OFR2 run on InNi3 in P63/mmc, No. 194, non-spin-polarized finished: volume per atom = 12.5 Å³ per atom
DFT-LDA run on Al2Ir3Sr in P6/mmm, No. 191, fixed SrIr3Ga2 cell (remark: doubtful) finished: electronic density of states near the Fermi level (within about 0.2 eV) = 0.503 states/eV per atom